{"formula": "CsTl2CuCl5", "sg": "I4/mcm", "xc": "HSE06", "calculated band gap [eV]": 1.03}
{"formula": "ZnNiScO4", "sg": "C2/c, No. 15", "xc": "r²SCAN+U", "electron mass (at 3° from a) [m_e]": 1.3, "electron mass (along b) [m_e]": 1.8, "electron mass (at 3° from the normal to the ab plane) [m_e]": 1.9}